GGA-PBEsol gives ordered Sn0.6Ge0.2Si0.2 [R3m] (shear strain of +5.4% between the [1-100] and [0001] directions) an energy relative to the unstrained cell of 6.832 meV/atom and a shear stress of 1.371 GPa. GGA-PBEsol predicts that CuIrBa2 [Amm2] has a lowest optical phonon at the zone centre (negative if imaginary) of 48.59 cm⁻¹. PBEsol+D3(BJ) predicts that Al2SiTe [I-42d] has a theoretical band gap of 0.98 eV. MACE-MPA-0 (machine-learned potential) predicts that Ag2Ti [P6/mmm] has a lowest optical phonon at the zone centre (negative if imaginary) of -29.77 cm⁻¹.